compound  symmetry  case  functional  mean distance to the nearest neighbour [Å]  mean distance from the Lu site to its 9 nearest neighbours [Å]
LuBrClI  P-1, no. 2  in the unit cell of LaBrClI  DFT-PBEsol  2.914  3.066